DFT results

With DFT-r2SCAN, we obtain for Heusler MnNi2Ge (+3% uniaxial strain parallel to [001]) a magnetization M of 1.06 μB per atom.